We ran AM05 on NaLiBe2Sb2 (P-3m1) (+3.6% uniaxial strain along [11-20]) and found that its volume is 20 Å³ per atom.
We ran HSE06+D3(BJ) on rhombohedral As4Se3 (R-3m, no. 166) (P = 1.5 GPa) and found that its volume is 21 Å³ per atom.
We ran PET-OMAD-S+D3(BJ) (machine-learned potential) on triclinic CuPS4 (P-1, no. 2) and found that its volume is 21 Å³ per atom.
We ran MACE-MPA-0 (machine-learned potential) on orthorhombic ScAuO3 (Cmmm, no. 65) and found that its volume is 14 Å³ per atom.
We ran r2SCAN+rVV10 on NaAu2AlF6 (R-3) and found that its volume is 12 Å³ per atom.
We ran DFT-PBEsol on tetragonal Nb3C2 (P4/mbm, no. 127) and found that its volume is 12 Å³ per atom.
When tetragonal Nb2Ni (I4/mcm, no. 140) ((100) biaxial strain, ε = +1.6%) is calculated with DFT-PBEsol, the volume is 15 Å³ per atom.
We ran SevenNet-l3i5 (machine-learned potential) on CaGaP (P4/nmm) and found that its volume is 23 Å³ per atom.